First-principles data

α-cristobalite SiO2(101) surface with 4.9 single silanol groups per nm², Hf atom (in C6H19BHfN3O2; bonded to 3 N and O, and to O of the surface) of the adsorbed product of the step B-O-H* + Hf(NMe2)4 → B-O-Hf(NMe2)3* + HNMe2 (earlier: BCl3 binds at O-H and loses Cl as HCl, then H2O replaces the grafted group's Cl with OH, releasing HCl (twice)), θ = 0.61 nm⁻²
functional: PBEsol ΔSCF on r2SCAN+rVV10 geometries
remark: its lab check passed, but had no case like this; its calibration, in a metal, may not carry over; the product may have lower forms; less sure for a transition metal in a compound
Hf 4f7/2 core-level binding energy (CLBE, from the surface's pre-adsorption vacuum level, aligned to one measured peak): 20.54 eV

pristine monoclinic HfO2(-111), surface Hf atom (bonded to 6 O, and to Si of the adsorbate; 1.3 Å below the adsorbate-free surface's top heavy atom) beside reacted Si2H6 (split into SiH3 (on O) and SiH3 (on Hf)), θ = 0.76 nm⁻²
functional: PBEsol ΔSCF on r2SCAN+rVV10 geometries
remark: its lab check passed, but had no case like this; its calibration, in a metal, may not carry over; other products may be lower; less sure for a transition metal in a compound
Hf 4f7/2 core-level binding energy (CLBE, from the surface's pre-adsorption vacuum level, aligned to one measured peak): 21.03 eV